KAuBa2Sb2 (space group P-6m2) | r2SCAN meta-GGA | volume 36 Å^3/atom
Ti2V2SSe7 (space group #156) | rev-vdW-DF2 | density of states N(E) averaged over approximately EF ± 0.4 eV 0.485 states/eV per atom | degree of spin polarisation around EF -15.38 % | maximum site-projected spin moment 0.913 μB
Rh3Cu2 (space group #166) | DFT (PBEsol) | K0 235 GPa
Mn5Fe2Ni3 (space group #123) | PET-OMat-S (machine-learned potential) | c44 94.06 GPa | Poisson's ratio (Hill) 0.285 | polycrystalline longitudinal sound velocity 5.115 km/s | vt (polycrystal) 2.806 km/s | ΘD (elastic) 407.1 K
Ni4AuSn (space group #12) | SevenNet-0 (machine-learned potential) (remark: without LO-TO splitting) | maximum zone-center phonon frequency (no LO-TO splitting) 217 cm⁻¹
SiSSe (space group #14), +2% uniaxial strain along [001] | r²SCAN+D3(BJ) | median optical transition energy 6.849 eV | energy difference ΔE with respect to the unstrained lattice 1.614 meV per atom | applied uniaxial stress (σ > 0 for tension) 1.083 GPa
Pt2NiZn (space group I4/mmm), no spin | DFT (PBEsol) | volume 13 Å^3/atom
MnFeCoPd (space group I-4m2) | PBEsol+DMFT (remark: not the ground state) | computed bandgap energy 0.0 eV
Ru2PtGa3 (space group #123) | PBEsol+DMFT | long-time d-shell moment in the paramagnet (maximum over sites) 0.055 μB | largest equal-time local magnetic moment of any d shell 1.431 μB | quasiparticle mass enhancement 1/Z 1.115
Li6PO5I (space group #216), +3% biaxial strain in the (001) plane | DFT-LDA | computed lowest direct bandgap 5.041 eV
PtPdTe3Se (space group #156) | DFT-LDA | density of states N(E) averaged over approximately EF ± 0.2 eV 0.471 states/eV per atom
B2 calcium monotelluride | HSE06 hybrid DFT | E_f -1.5 eV atom⁻¹ [lab value: CaTe (Fm-3m): formation enthalpy -272.1 kJ/mol]